Q: What does harmonic transition-state theory on rev-vdW-DF2 give for PO* dissociation to O* and P* on the Al-terminated RuAl(100) surface (remark: this method missed its lab check on barriers)?
A: The base-10 logarithm of the forward reaction rate constant in s⁻¹ at 200 °C is 8.6, the base-10 logarithm of the forward reaction rate constant in s⁻¹ at 300 °C is 9.4, the base-10 logarithm of the forward reaction rate constant in s⁻¹ at 400 °C is 9.9 and the log10 of the site-normalized backward rate constant in s⁻¹ at unit coverages, 300 °C is 1.7.

Q: What does hybrid DFT (HSE06) give for HfO2:In (Pca2₁, 12.5% cation-site substitution, 3.12% of O sites vacant for charge balance) (stress-free, one quasi-random Hf28In4O62 cell, single domain, axis 1 the long one and 3 along the polarization as counted from fluorite) (remark: not checked against measurements)?
A: The C44 is 84 GPa, the C55 is 68 GPa and the C66 is 106 GPa.

Q: What does DFT (r2SCAN) give for Zr at the Cu(111)/β-Si3N4(0001) coincidence interface (substituting for Cu 0.3 Å from the interface plane, one solute atom per 0.50 nm², matched at 9:1 surface cells, rotated by 0°, Si3N4 strained by -0.3% and -0.3%) (remark: not checked against measurements; an idealized interface, with no sites tried inside the Si3N4)?
A: The ΔE_seg (bulk Cu substitutional reference, negative = exothermic segregation) is -1.40 eV.

Task: estimate the optB88-vdW//r2SCAN+rVV10 result for bis(ethylcyclopentadienyl)ruthenium adsorbed on a full inhibitor layer of pivalic acid (bound by tBuCOOH + OH* → C5H9O2* + H2O; 0.7 per nm²) on SiOCH model surface of methylated a-SiO2 (2.8 Si-CH3/nm², 1.4 OH/nm²) (1.45 nm² cell) (remark: not checked against measurements; one patch of a glass that a learned potential made; the slab may have a lower form).
Answer: adsorption energy of the intact molecule, negative when bound -0.99 eV